Simulation summary

At the r²SCAN+rVV10 level, the (010) surface of α-Bi2O3 (space group P21/c) shows an EA (semi-local DFT) of 2.45 eV and a semilocal ionisation potential IP = E_vac − E_V of 5.16 eV.
According to r²SCAN+rVV10, the orthorhombic Rb2MnF8 (001) surface (space group Pnma) (remark: the crystal distorts in a learned potential) has an EA (semi-local DFT) of 7.76 eV and a semilocal ionisation potential IP = E_vac − E_V of 8.45 eV.